First-principles data

Compound  Case  Functional  Remark  Stable charge with the Fermi level at the VBM of amorphous Si3N4 [e]  Stable charge with the Fermi level at the CBM of amorphous Si3N4 [e]
N vacancy near the interface of SiO2 on Si3N4  1.8 Å into the amorphous Si3N4 from interface 1, at a site bonded to 3 Si  r²SCAN  one site in one model; shallow levels aren't counted; the defect moves or rebonds away from this site  1  -1